DFT (PBE) run on ordered GaSb0.75As0.25 in P-43m finished: N(E) within ~0.4 eV of EF = 0.033 states/eV per atom
DFT (PBEsol) run on TiAl2 in Cmmm finished: N(E) within ~0.2 eV of EF = 0.451 states/eV per atom
HSEsol run on LaOBiSeS, sheet finished: electron affinity (EA) = 4.36 eV
DFT-LDA run on BaSrTi2O6 in Cm, neutral Ti vacancy (site 2 of 2), 30-atom cell finished: cell spin magnetic moment = 3.981 μB, max. atomic spin moment ms = 0.559 μB
DFT (PBEsol) run on K3TaNb2O9 in Amm2, neutral oxygen vacancy (site 4 of 5), relative to the pure elements, supercell of 30 atoms finished: defect formation energy = 5.38 eV
PBE+D3(BJ) run on InGaSe3 in R3m finished: unit-cell parameter a = 3.934 Å, length of lattice vector c = 28.41 Å, density ρ = 5.513 g/cm3, average distance from each atom to its closest neighbor = 2.519 Å, average interlayer distance d = 9.471 Å
DFT (PBE) run on rock-salt SnP in Fm-3m, neutral P vacancy, 32-atom cell, P-rich (remark: doubtful) finished: defect formation energy = 0.76 eV
r²SCAN+D3(BJ) run on t-zirconia finished: theoretical energy gap = 4.61 eV; vs observed: band gap = 5.8 eV (tetragonal)
DFT (PBE) run on TaSiC2 in P3m1, neutral silicon vacancy (site 1 of 2), periodic cell with 32 atoms finished: N(E) within ~0.4 eV of EF = 0.364 states/eV per atom
DFT (PBE) run on MnWO4 in P2/c, (001) surface, 5.0 Å film finished: electron affinity (EA) = 3.97 eV
r2SCAN meta-GGA run on LaScGe2Si2 in P2 (remark: doubtful: it includes the strain energy of another functional's geometry) finished: formation energy per atom = -0.46 eV per atom
DFT (PBEsol) run on RuRhGa2 in Fm-3m finished: unit-cell parameter a = 5.976 Å
r2SCAN meta-GGA run on ordered Cd0.75Zn0.25S0.5Se0.5 in P3m1, magnesium replacing zinc, 1 of 4 replaced finished: substitution energy E_sub = -1.62 eV
MACE-MPA-0 (machine-learned potential) run on Co2PtNi2(11-20) surface in R3m, 6.4 Å thick layer finished: surface energy per unit area = 2.23 J m-2
DFT-LDA run on W8PS11Se4 in P3m1 finished: theoretical largest Eg near the Fermi energy = 0.584 eV, theoretical highest occupied to lowest unoccupied eigenvalue gap = 0.000 eV
DFT (PBEsol) run on LiAgF2(10-10) surface in R-3m, 4.3 Å thick layer finished: electron affinity (EA) = 4.34 eV